Computed values

| Crystal | Space group | Case | Theory | Remark | Result |
|---|---|---|---|---|---|
| m-hafnia | - | P incorporated on the O sublattice (P_{O}), O site with 3 Hf ligands, mean bond length 2.08 Å, net spin moment 0 μB when the charge is +5 and 1 μB when it is +4, metastable geometry at charge +4 | r²SCAN | it has rearranged away from the named sites; one charge is never the lowest (negative U); such barriers missed their lab check, and real ones can be far lower | classical capture barrier from the configuration-coordinate curves (electron capture at charge +5) 0.71 eV; Marcus capture barrier (electron capture at charge +5) 0.06 eV |
| hexagonal La2O3 | P-3m1 | Al on La's site, net spin 1 μB at charge +1 and 0 μB at charge 0 | HISS | such barriers missed their lab check, and real ones can be far lower | classical capture barrier from the configuration-coordinate curves (electron capture at charge +1) 2.45 eV; Marcus capture barrier (electron capture at charge +1) 2.39 eV |
| zincblende SiGe | F-43m | Re incorporated on the Si sublattice (Re_{Si}), ordered alloy, total magnetic moment 2 μB for q = +1 and 1 μB for q = 0 | DD-r2SCAN | such barriers missed their lab check, and real ones can be far lower | classical capture barrier from the configuration-coordinate curves (hole capture at charge 0) 0.00 eV; Marcus capture barrier (hole capture at charge 0) 0.00 eV |
| InGaZnO4 | P2/m | Sn on Ga's site next to a vacancy of O, with its cations ordered, on the O site with 2 Ga + 2 Zn neighbours at a mean 1.99 Å, net spin 1 μB at charge +2 and 0 μB at charge +1 | DD-r2SCAN | one charge is never the lowest (negative U); the pair isn't bound at some charges; such barriers missed their lab check, and real ones can be far lower | classical capture barrier from the configuration-coordinate curves (electron capture at charge +2) 0.47 eV; Marcus capture barrier (electron capture at charge +2) 0.41 eV; classical capture barrier from the configuration-coordinate curves (hole capture at charge +1) 0.09 eV; Marcus capture barrier (hole capture at charge +1) 0.07 eV |
| alpha-quartz silica | P3_221 | P incorporated on the Si sublattice (P_{Si}), total magnetization (μB): 0 for q = +1, 1 for q = 0 | HSE06 | one charge is never the lowest (negative U); from an extrapolated curve; such barriers missed their lab check, and real ones can be far lower | classical capture barrier from the configuration-coordinate curves (electron capture at charge +1) 0.49 eV; Marcus capture barrier (electron capture at charge +1) 0.41 eV; Marcus capture barrier (hole capture at charge 0) 0.38 eV |
| β-silicon nitride | - | interstitial Si (Si_{i}), total magnetization (μB): 1 for q = -1, 0 for q = -2 | r²SCAN | from an extrapolated curve; such barriers missed their lab check, and real ones can be far lower | classical capture barrier from the configuration-coordinate curves (hole capture at charge -2) 2.39 eV |
| diamond cubic silicon | Fd-3m | Ag–H complex (Ag_{Si}–H_{i}), total magnetization (μB): 1 for q = -1, 0 for q = -2 | HSE06 | one charge would lose its carrier to a band; this level is far from its measurements; such barriers missed their lab check, and real ones can be far lower | classical capture barrier from the configuration-coordinate curves (electron capture at charge -1) 0.03 eV; Marcus capture barrier (electron capture at charge -1) 0.03 eV; Marcus capture barrier (hole capture at charge -2) 2.40 eV |
| diamond-cubic germanium | Fd-3m | Os on a lattice site (Os_{Ge}), total magnetization (μB): 0 for q = 0, 1 for q = -1 | DD-r2SCAN | one charge would lose its carrier to a band; from an extrapolated curve; such barriers missed their lab check, and real ones can be far lower | classical capture barrier from the configuration-coordinate curves (electron capture at charge 0) 0.04 eV; Marcus capture barrier (electron capture at charge 0) 0.04 eV; classical capture barrier from the configuration-coordinate curves (hole capture at charge -1) 1.56 eV; Marcus capture barrier (hole capture at charge -1) 1.53 eV |
| wurtzite GaN | P63mc | Ge on Ga's site next to interstitial H, net spin 0 μB at charge +2 and 1 μB at charge +1, in a metastable form at charge +2 | r²SCAN | one charge is never the lowest (negative U); the pair isn't bound at some charges; from an extrapolated curve; such barriers missed their lab check, and real ones can be far lower | classical capture barrier from the configuration-coordinate curves (electron capture at charge +2) 0.14 eV; Marcus capture barrier (electron capture at charge +2) 0.07 eV; Marcus capture barrier (hole capture at charge +1) 0.01 eV |
| HfZrO4 | Pc | vacancy of Zr, net spin 1 μB at charge -1 and 0 μB at charge -2 | DD-r2SCAN | the host also self-traps holes; from an extrapolated curve; such barriers missed their lab check, and real ones can be far lower | classical capture barrier from the configuration-coordinate curves (hole capture at charge -2) 0.11 eV |
| monoclinic gallium(III) oxide | - | Hg incorporated on the Ga sublattice (Hg_{Ga}), Ga site surrounded by 6 O atoms averaging 2.00 Å away, m_tot(q = +1) = 2 μB, m_tot(q = 0) = 1 μB | DD-r2SCAN | the host also self-traps holes; such barriers missed their lab check, and real ones can be far lower | classical capture barrier from the configuration-coordinate curves (hole capture at charge 0) 0.26 eV; Marcus capture barrier (hole capture at charge 0) 0.20 eV |
| corundum (aluminum oxide) | - | Cr incorporated on the Al sublattice (Cr_{Al}), total magnetization (μB): 1 for q = +2, 2 for q = +1 | HISS | such barriers missed their lab check, and real ones can be far lower | classical capture barrier from the configuration-coordinate curves (hole capture at charge +1) 0.21 eV; Marcus capture barrier (hole capture at charge +1) 0.21 eV |
| 4H-silicon carbide | - | P–vacancy complex (P_{C}–V_{Si}), C at the h site, Si at the k site, total moment 1 μB for q = -2 and 0 μB for q = -3, metastable geometry for q = -3 | HISS | the same atoms are lower as another defect; such barriers missed their lab check, and real ones can be far lower | classical capture barrier from the configuration-coordinate curves (electron capture at charge -2) 0.02 eV; Marcus capture barrier (electron capture at charge -2) 0.02 eV |
| B1 magnesium oxide | - | S incorporated on the O sublattice (S_{O}), total magnetization (μB): 0 for q = +2, 1 for q = +1 | HSE06 | one vibration describes it poorly; such barriers missed their lab check, and real ones can be far lower | classical capture barrier from the configuration-coordinate curves (electron capture at charge +2) 1.36 eV; classical capture barrier from the configuration-coordinate curves (hole capture at charge +1) 0.54 eV |
| zincblende gallium phosphide | - | Au incorporated on the Ga sublattice (Au_{Ga}), total magnetization (μB): 1 for q = -1, 0 for q = -2 | DD-r2SCAN | from an extrapolated curve; such barriers missed their lab check, and real ones can be far lower | classical capture barrier from the configuration-coordinate curves (hole capture at charge -2) 1.59 eV |
| bixbyite indium(III) oxide | - | S incorporated on the O sublattice (S_{O}), total magnetization (μB): 0 for q = +2, 1 for q = +1 | r²SCAN | one charge is never the lowest (negative U); from an extrapolated curve; such barriers missed their lab check, and real ones can be far lower | classical capture barrier from the configuration-coordinate curves (electron capture at charge +2) 0.33 eV; Marcus capture barrier (electron capture at charge +2) 0.22 eV |